Simulation summary

We ran PBE+D3(BJ) on tetragonal CdSn$_3$O$_4$ in P4mm and found that its electron band mass is 0.93 m0. When monoclinic GeSi$_2$O$_6$ in C2/c (in the SnSi$_2$O$_6$ lattice) is calculated with GLLB-SC, the electron band mass is 0.60 m0. When an atomically thin sheet of ZrNBr (in-plane strain: -2%, biaxial) is calculated with LDA, the electron band mass is 0.56 m0. We ran mBJ on CsLi6BiO6 in R-3m and found that its electron band mass is 0.56 m0. When tetragonal Pb$_2$ScNbO$_6$ in P4/mmm is calculated with vdW-DF-cx (remark: doubtful), the electron band mass is 0.42 m0. When rutile-type SiO$_2$ (sheared by +6.75% between the [001] and [110] axes) is calculated with r2SCAN, the electron band mass is 0.42 m0. Measurements on SiO2 (amorphous) find an electron mass of 0.5 m_e (film, tunnelling effective mass, thermally grown thin oxide, Fowler-Nordheim tunnelling). We ran rev-vdW-DF2 on triclinic H$_{12}$CuSnN$_2$O$_6$ in P$\bar{1}$ ((100) biaxial strain, ε = -3%) (remark: doubtful) and found that its electron band mass is 3.24 m0. When trigonal Al$_3$PAsSb in P3m1 is calculated with LAK, the electron band mass is 0.38 m0. We ran r2SCAN on trigonal MgZn$_7$S$_6$Se$_2$ in P3m1 ((0001) biaxial strain, ε = -1.5%) and found that its electron band mass is 0.19 m0. We ran PBEsol on rhombohedral LiBiTi$_2$O$_6$ in R3 and found that its electron band mass is 1.66 m0. We ran LDA on Li4NCl in R-3m (-3% biaxial strain in the (0001) plane) and found that its electron band mass is 0.41 m0. We ran SCAN on tetragonal PbSrZr$_2$O$_6$ in P4/mmm (remark: doubtful) and found that its electron band mass is 0.83 m0. We ran mBJ on hexagonal Li$_2$CO$_3$ in P6$_3$/mmc and found that its electron band mass is 3.14 m0. When monoclinic InSc$_3$O$_6$ in Pm is calculated with r2SCAN, the electron band mass is 0.52 m0. When hexagonal ordered Ge$_{0.5}$Si$_{0.5}$O$_2$ in P$\bar{6}$m2 (at 8 GPa) is calculated with PBE, the electron band mass is 0.55 m0. We ran optB88-vdW on tetragonal LuZnAlC$_2$ in P$\bar{4}$m2 and found that its electron band mass is 0.44 m0.